Simulation summary

formula & symmetry & theory & bulk modulus [GPa] \\
\hline
tetragonal WCuPtNi & I-4m2, #119 & DFT (PBEsol) & 270 \\
rhombohedral Rb2Cs2HgP2 & R-3m, #166 & PET-MAD-S 1.6+D3(BJ) (machine-learned potential) & 15 \\
cubic WFeCoSi & F-43m, #216 & DFT (PBEsol) & 270 \\
rhombohedral KRhSe2 & R-3m, #166 & MACE-MPA-0 (machine-learned potential) & 52 \\
tetragonal Al4NP2Bi & P-4m2, #115 & HSE06 hybrid DFT & 90 \\
tetragonal RhPd2Sn & P4/mmm, #123 & HSE06 hybrid DFT & 185 \\
trigonal Ga2BP3 & P3m1, #156 & DFT (PBEsol) & 101 \\
monoclinic ordered ZnSe0.5S0.25Te0.25 & Pm, #6 & rVV10 & 26 \\
hexagonal SrLiAs & P63/mmc, #194 & optB88-vdW & 41 \\
cubic TiIrHgAl & F-43m, #216 & PET-MAD-S 1.6 (machine-learned potential) & 164 \\
orthorhombic ordered AlP0.25As0.25Sb0.5 & Amm2, #38 & SevenNet-0 (machine-learned potential) & 61 \\
monoclinic BaSrPtCl & P21/m, #11 & DFT (PBEsol) & 35 \\
CsH2P & Cm & DFT-LDA & 18 \\
orthorhombic WIn2PO8 & Cmmm, #65 & PET-MAD-S 1.6 (machine-learned potential) & 221 \\
tetragonal Ti2Mo2Ru & I4/mmm, #139 & DFT (PBEsol) & 222 \\
orthorhombic ZrSSe & Pnma, #62 & PET-OMAD-S (machine-learned potential) & 78 \\
tetragonal Ni5PtCo2 & I4/mmm, #139 & PET-OMat-S (machine-learned potential) & 190 \\
rhombohedral CaSnSe2 & R-3m, #166 & PET-OMat-S (machine-learned potential) & 47 \\
AuSn2Sb & R-3m & PET-OMAD-S (machine-learned potential) & 66 \\
trigonal BaMgAu2Al2 & P-3m1, #164 & DFT (PBEsol) & 65 \\
tetragonal MoPt2Cu & P4/mmm, #123 & SevenNet-l3i5 (machine-learned potential) & 190 \\
tetragonal ZrTi2W & P4/mmm, #123 & DFT (PBEsol) & 132 \\
orthorhombic LaReSi2 & Cmcm, #63 & DFT (PBEsol) & 123 \\
trigonal KNaTeBr6 & P312, #149 & DFT-LDA & 18 \\